{"formula": "amorphous In-Ga-Zn oxide (In:Ga:Zn = 2:1:1)", "case": "O atom (bonded to 2 In and 1 Ga; 2.93 Å from the defect) at an O vacancy (charge 0; the missing O was bonded to 1 In, 1 Ga and 1 Zn; nearest metals Ga at 1.5 Å, In at 1.9 Å, Zn at 2.5 Å, Ga at 3.4 Å and Zn at 3.5 Å)", "xc": "DFT (r2SCAN)", "remark": "such values missed their lab check; a learned potential made the glass", "C_Q (e²qQ/h) of ¹⁷O [MHz]": 4.91, "electric-field-gradient (EFG) asymmetry η": 0.49}
{"formula": "amorphous multicomponent oxide with In, Ga and Zn cations in a mole ratio of 3:1:1", "case": "O atom (bonded to 3 In; 3.25 Å from the defect) at an O vacancy (charge 0; the missing O was bonded to 2 In and 1 Ga; nearest metals Ga at 1.6 Å, In at 1.9 Å, In at 2.6 Å, In at 3.5 Å and In at 3.7 Å)", "xc": "DFT (r2SCAN)", "remark": "such values missed their lab check; a learned potential made the glass; it may ionize in a larger cell", "C_Q (e²qQ/h) of ¹⁷O [MHz]": 4.09, "electric-field-gradient (EFG) asymmetry η": 0.55}
{"formula": "amorphous multicomponent oxide with In, Ga and Zn cations in a mole ratio of 3:1:2", "case": "O atom (bonded to 3 In at 2.05 to 2.19 Å), defect-free, melt-quenched sample 1", "xc": "DFT (r2SCAN)", "remark": "such values missed their lab check; a learned potential made the glass", "C_Q (e²qQ/h) of ¹⁷O [MHz]": 6.13, "electric-field-gradient (EFG) asymmetry η": 0.50}
{"formula": "amorphous InGaZnO4 of low density (4.75 g/cm³)", "case": "O atom (of a hydroxyl; neighbours Zn at 2.02 Å (which has 4 O), In at 2.09 Å (5 O); H at 0.982 Å; 0.98 Å from the defect) at interstitial H (charge -1; as a hydroxyl; nearest metals Zn at 2.4 Å, In at 2.6 Å, In at 2.6 Å, In at 2.9 Å and Zn at 3.2 Å)", "xc": "DFT (r2SCAN)", "remark": "such values missed their lab check; a learned potential made the glass; it may ionize in a larger cell; metals trap two of the electrons, and in HSE06 such forms are almost never as stable as charge +1", "C_Q (e²qQ/h) of ¹⁷O [MHz]": -5.47, "electric-field-gradient (EFG) asymmetry η": 0.82}
{"formula": "amorphous multicomponent oxide with In, Ga and Zn cations in a mole ratio of 2:2:1", "case": "O atom (bonded to 2 In, 1 Ga and 1 Zn at 1.86 to 2.26 Å), defect-free, melt-quenched sample 5", "xc": "HSE06 on r2SCAN geometries", "remark": "such values missed their lab check; a learned potential made the glass", "C_Q (e²qQ/h) of ¹⁷O [MHz]": -4.83}
{"formula": "amorphous In-Zn-O with In:Zn = 1:1", "case": "O atom (bonded to 2 In and 2 Zn; to 2 In and 3 Zn without the defect; 2.92 Å from the defect) at an O vacancy (charge +2; the missing O was bonded to 1 In and 3 Zn; nearest metals Zn at 2.0 Å, Zn at 2.2 Å, Zn at 2.5 Å, In at 2.6 Å and Zn at 3.4 Å)", "xc": "LAK on r2SCAN geometries", "remark": "such values missed their lab check; a learned potential made the glass", "C_Q (e²qQ/h) of ¹⁷O [MHz]": 3.19}
{"formula": "amorphous Ga-Zn-O with Ga:Zn = 2:1", "case": "O atom (bonded to 2 Ga and 1 Zn; 3.81 Å from the defect) at interstitial H (charge +1; as a hydroxyl; nearest metals Ga at 2.2 Å, Ga at 2.3 Å, Ga at 2.6 Å, Ga at 2.8 Å and Ga at 3.4 Å)", "xc": "LAK on r2SCAN geometries", "remark": "such values missed their lab check; a learned potential made the glass", "C_Q (e²qQ/h) of ¹⁷O [MHz]": 4.63}
{"formula": "glassy Ga2O3", "case": "O atom (bonded to 4 Ga; 3.46 Å from the defect) at interstitial H (charge -1; as H on metal; nearest metals Ga at 1.6 Å, Ga at 2.5 Å, Ga at 2.6 Å, Ga at 2.8 Å and Ga at 3.7 Å)", "xc": "LAK on r2SCAN geometries", "remark": "such values missed their lab check; a learned potential made the glass; usually not the lowest form at this charge; includes a lasting rearrangement of the glass", "C_Q (e²qQ/h) of ¹⁷O [MHz]": 2.66}
{"formula": "amorphous multicomponent oxide with In, Ga and Zn cations in a mole ratio of 4:2:3", "case": "O atom (bonded to 1 In, 1 Ga and 2 Zn; 3.48 Å from the defect) at interstitial H (charge -1; as a hydroxyl; nearest metals Zn at 2.5 Å, In at 2.7 Å, In at 2.7 Å, In at 2.9 Å and Ga at 3.1 Å)", "xc": "LAK on r2SCAN geometries", "remark": "such values missed their lab check; a learned potential made the glass; it may ionize in a larger cell; metals trap two of the electrons, and in HSE06 such forms are almost never as stable as charge +1", "C_Q (e²qQ/h) of ¹⁷O [MHz]": 2.24}
{"formula": "amorphous multicomponent oxide with In, Ga and Zn cations in a mole ratio of 5:1:3", "case": "O atom (bonded to 3 In and 1 Zn; 3.42 Å from the defect) at an O vacancy holding one H (charge -1; as H on metal; the missing O was bonded to 3 In and 1 Zn; nearest metals In at 1.7 Å, Zn at 2.1 Å, In at 2.5 Å, In at 2.6 Å and In at 3.4 Å)", "xc": "HSE06 on r2SCAN geometries", "remark": "such values missed their lab check; a learned potential made the glass; it may ionize in a larger cell; metals trap two of the electrons, and in HSE06 such forms are almost never as stable as charge +1; the sign means little, as η is near 1", "C_Q (e²qQ/h) of ¹⁷O [MHz]": -1.82}
{"formula": "amorphous multicomponent oxide with In, Ga and Zn cations in a mole ratio of 1:3:6", "case": "O atom (bonded to 4 Zn; 3.68 Å from the defect) at an O vacancy (charge 0; the missing O was bonded to 1 Ga and 3 Zn; nearest metals Ga at 1.6 Å, Zn at 1.6 Å, Zn at 1.9 Å, Zn at 2.5 Å and Zn at 3.3 Å)", "xc": "LAK on r2SCAN geometries", "remark": "such values missed their lab check; a learned potential made the glass", "C_Q (e²qQ/h) of ¹⁷O [MHz]": 2.19}
{"formula": "amorphous In-Ga-O with In:Ga = 3:1", "case": "O atom (bonded to 3 In and 1 Ga at 1.89 to 2.45 Å), defect-free, melt-quenched sample 4", "xc": "DFT (r2SCAN)", "remark": "such values missed their lab check; a learned potential made the glass", "C_Q (e²qQ/h) of ¹⁷O [MHz]": 3.71, "electric-field-gradient (EFG) asymmetry η": 0.14}
{"formula": "amorphous In-Ga-Zn oxide (In:Ga:Zn = 5:1:6)", "case": "O atom (bonded to 2 In, 1 Ga and 1 Zn; 2.85 Å from the defect) at interstitial H (charge -1; as H on metal; nearest metals Zn at 1.7 Å, In at 2.0 Å, In at 2.6 Å, Zn at 3.0 Å and Ga at 3.1 Å)", "xc": "HSE06 on r2SCAN geometries", "remark": "such values missed their lab check; a learned potential made the glass; usually not the lowest form at this charge", "C_Q (e²qQ/h) of ¹⁷O [MHz]": -2.88}
{"formula": "amorphous Ga-Zn-O with Ga:Zn = 1:5", "case": "O atom (bonded to 4 Zn at 1.95 to 2.07 Å), defect-free, melt-quenched sample 1", "xc": "HSE06 on r2SCAN geometries", "remark": "such values missed their lab check; a learned potential made the glass", "C_Q (e²qQ/h) of ¹⁷O [MHz]": -1.73}
{"formula": "amorphous In-Ga-O with In:Ga = 1:5", "case": "O atom (bonded to 3 Ga at 1.85 to 2.06 Å), defect-free, melt-quenched sample 2", "xc": "HSE06 on r2SCAN geometries", "remark": "such values missed their lab check; a learned potential made the glass", "C_Q (e²qQ/h) of ¹⁷O [MHz]": 3.35}
{"formula": "amorphous multicomponent oxide with In, Ga and Zn cations in a mole ratio of 1:1:2", "case": "O atom (bonded to 2 In, 1 Ga and 1 Zn; 3.39 Å from the defect) at an O vacancy holding one H (charge -1; as H on metal; the missing O was bonded to 2 In and 2 Zn; nearest metals Zn at 1.6 Å, In at 1.9 Å, Zn at 2.3 Å, In at 2.8 Å and Zn at 3.5 Å)", "xc": "LAK on r2SCAN geometries", "remark": "such values missed their lab check; a learned potential made the glass; metals trap two of the electrons, and in HSE06 such forms are almost never as stable as charge +1", "C_Q (e²qQ/h) of ¹⁷O [MHz]": 4.29}
{"formula": "amorphous In-Zn-O with In:Zn = 1:5", "case": "O atom (neighbours Zn at 1.96 Å (which has 4 O), Zn at 1.98 Å (4 O), Zn at 2.13 Å (4 O), In at 2.17 Å (5 O); 2.84 Å from the defect) at an O vacancy (charge 0; the missing O was bonded to 4 Zn; nearest metals Zn at 1.7 Å, Zn at 1.9 Å, Zn at 2.1 Å, Zn at 2.8 Å and Zn at 2.9 Å)", "xc": "HSE06 on r2SCAN geometries", "remark": "such values missed their lab check; a learned potential made the glass; it may ionize in a larger cell; the sign means little, as η is near 1", "C_Q (e²qQ/h) of ¹⁷O [MHz]": -4.46, "electric-field-gradient (EFG) asymmetry η": 0.94}
{"formula": "amorphous In-Ga-Zn oxide (In:Ga:Zn = 1:2:1)", "case": "O atom (bonded to 2 Ga and 1 Zn; 3.60 Å from the defect) at an O vacancy (charge +2; the missing O was bonded to 2 In and 1 Ga; nearest metals Ga at 2.0 Å, In at 2.0 Å, In at 2.9 Å, In at 3.4 Å and Ga at 3.5 Å)", "xc": "DFT (r2SCAN)", "remark": "such values missed their lab check; a learned potential made the glass; includes a lasting rearrangement of the glass; the sign means little, as η is near 1", "C_Q (e²qQ/h) of ¹⁷O [MHz]": 5.29, "electric-field-gradient (EFG) asymmetry η": 0.90}
{"formula": "amorphous In-Ga-Zn oxide (In:Ga:Zn = 4:1:1)", "case": "O atom (bonded to 3 In and 1 Zn at 2.10 to 2.15 Å), defect-free, quenched sample 1", "xc": "HSE06 on r2SCAN geometries", "remark": "such values missed their lab check; a learned potential made the glass", "C_Q (e²qQ/h) of ¹⁷O [MHz]": 2.38}
{"formula": "amorphous In-Ga oxide (In:Ga = 1:2)", "case": "O atom (bonded to 2 In and 1 Ga at 1.93 to 2.15 Å), defect-free, quenched sample 1", "xc": "DFT (r2SCAN)", "remark": "such values missed their lab check; a learned potential made the glass", "C_Q (e²qQ/h) of ¹⁷O [MHz]": -2.98, "electric-field-gradient (EFG) asymmetry η": 0.52}
{"formula": "amorphous Ga-Zn-O with Ga:Zn = 5:1", "case": "O atom (bonded to 2 Ga and 1 Zn; 3.66 Å from the defect) at an O vacancy holding one H (charge -1; as H on metal; the missing O was bonded to 3 Ga; nearest metals Ga at 1.6 Å, Ga at 1.8 Å, Ga at 2.1 Å, Ga at 3.4 Å and Ga at 3.4 Å)", "xc": "DFT (r2SCAN)", "remark": "such values missed their lab check; a learned potential made the glass; metals trap two of the electrons, and in HSE06 such forms are almost never as stable as charge +1", "C_Q (e²qQ/h) of ¹⁷O [MHz]": 5.22, "electric-field-gradient (EFG) asymmetry η": 0.43}
{"formula": "amorphous In-Zn-O with In:Zn = 1:2", "case": "O atom (bonded to 2 In and 2 Zn; 3.13 Å from the defect) at interstitial H (charge -1; as H on metal; nearest metals Zn at 1.6 Å, In at 1.9 Å, Zn at 2.7 Å, Zn at 2.8 Å and Zn at 2.8 Å)", "xc": "LAK on r2SCAN geometries", "remark": "such values missed their lab check; a learned potential made the glass; the structure isn't a minimum in HSE06; usually not the lowest form at this charge", "C_Q (e²qQ/h) of ¹⁷O [MHz]": -2.98}
{"formula": "amorphous multicomponent oxide with In, Ga and Zn cations in a mole ratio of 2:1:3", "case": "O atom (bonded to 1 In and 3 Zn; 2.74 Å from the defect) at an O vacancy holding two H (charge 0; as two H on metals; the missing O was bonded to 1 In and 2 Zn; nearest metals Zn at 2.2 Å, In at 2.2 Å, Zn at 2.4 Å, In at 2.9 Å and Zn at 3.2 Å)", "xc": "HSE06 on r2SCAN geometries", "remark": "such values missed their lab check; a learned potential made the glass", "C_Q (e²qQ/h) of ¹⁷O [MHz]": -1.26}